Calculated properties

| compound | symmetry | functional | theoretical band gap [eV] |
|---|---|---|---|
| Cs2PtCl4 | P4/mmm | GW (G0W0@PBE) | 4.7 |